Simulation summary

We ran MPB, on r2SCAN with the gap of HSE06 on AgBiO$_2$ in P2$_1$/m, #11 and found that its smallest distance between the centers of two waveguides for 633 nm light is 712 nm.